First-principles data

DFT-r2SCAN gives orthorhombic Zr2As2TeSe (space group Imm2) a Vzz at the As nucleus of 22.6 ×10²¹ V/m², a quadrupole asymmetry parameter for arsenic of 0.28, a size of the As NMR quadrupolar coupling CQ of 170 MHz, an As NQR frequency ν_NQR (highest line) of 86.2 MHz, a Vzz at the Te nucleus of 14.7 ×10²¹ V/m² and a quadrupole asymmetry parameter for tellurium of 0.25.
DFT-r2SCAN predicts that monoclinic Ra2OsO5(OH) (space group Cm) has an electron occupation of the 5d subshell per osmium atom of 4.9, a barycentre of the filled part of the Os 5d band referenced to the valence band edge Ev of -6.32 eV, an electron occupation of the 2p subshell per oxygen atom of 5.0, a barycentre of the filled part of the O 2p band referenced to the valence band edge Ev of -3.62 eV, an electron occupation of the 1s subshell per hydrogen atom of 0.3 and a barycentre of the filled part of the H 1s band referenced to the valence band edge Ev of -6.95 eV.